Simulation summary

Formula, System, Functional, Remark, Transition-state energy relative to the separated reactants [eV], Surface reaction barrier starting from the adsorbed state [eV], E(adsorbed products) − E(separated reactants) [eV], Reaction energy between isolated reactants and isolated products [eV]
OH-terminated amorphous SiO2 (4.1 OH nm⁻²), "reaction [CH3O3S]* + Mo(CO)6 → [CH3O3S]Mo(CO)5* + CO at a full inhibitor layer of methanesulfonic acid (bound by MeSO3H + OH* → CH3SO3* + H2O; 3.4 per nm²), surface cell area 1.45 nm²", rev-vdW-DF2//r2SCAN+rVV10, not checked against measurements; one patch of a glass that a learned potential made; the slab has a lower form, 1.06, 1.54, 0.63, 0.81